We ran r²SCAN on InAlP$_2$ (P-4m2) with a substitutional Si concentration of 3.4×10²⁰/cm³ (3.12% of Al lattice sites) (ordered alloy supercell, periodic charge-neutral doping, pristine r2SCAN lattice constants, SOC not included) (remark: not checked against measurements) and found that its energy of the conduction valley at 0.21 of the way from Γ to Z relative to the band edge in the undoped host is 0.133 eV, its change in the conduction valley energy at 0.21 of the Γ→Z path relative to the band edge due to doping is -0.036 eV, its height of the R conduction valley above the conduction band minimum, undoped host is 0.264 eV and its variation with doping of E$_c$,R − E$_{CBM}$ is 0.001 eV.
When InAlP2 (P-4m2) with O on 3.12% of the P sites (6.8×10²⁰ cm⁻³) (ordered alloy, periodic array of neutral dopants, at the undoped r2SCAN lattice, no spin-orbit coupling) is calculated with TASK on r2SCAN geometries (remark: not checked against measurements), the energy of the conduction valley at 0.21 of the way from Γ to Z relative to the band edge in the undoped host is 0.113 eV, the change in the conduction valley energy at 0.21 of the Γ→Z path relative to the band edge due to doping is -0.027 eV, the height of the R conduction valley above the conduction band minimum, undoped host is 0.117 eV and the variation with doping of E$_c$,R − E$_{CBM}$ is 0.038 eV.